Relaxed structures from a DFT study of the gas-phase insertion VCl4 + SiF2 → V(SiClF2)Cl3

They can include metastable forms and fragments. Learned potentials proposed many of the starting structures.

A free molecule (4 Cl, 2 F, 1 Si and 1 V atoms, doublet), relaxed in ωB97X-D3(BJ):
8
pbc="F F F"
V 0.253 1.282 0.503
Cl 0.996 0.598 2.384
Cl 1.741 1.628 -0.963
Cl -1.798 1.782 0.412
F 1.147 -1.794 -0.361
Si -0.184 -0.934 -0.342
F -1.22 -1.691 0.588
Cl -0.935 -0.871 -2.222
